Within r2SCAN ΔSCF on r2SCAN+rVV10 geometries, a C atom (bonded to 2 F and C, and to Si of the surface; one of 2 alike) of intact adsorbed hexafluorobutadiene on bare Si(100) p(2×2) surface with tilted dimers (coverage 0.85 per nm²) (remark: not checked against measurements) is found to have a C 1s core-level shift with respect to C bound to 2 F and another C in gaseous C4F6 of -3.06 eV, an initial-state contribution to the C 1s core-level shift relative to C bonded to 2 F and C in gas-phase C4F6 of -0.79 eV and a C 1s final-state shift vs. C with 2 F and one C as nearest neighbors in C4F6 vapor of -2.27 eV.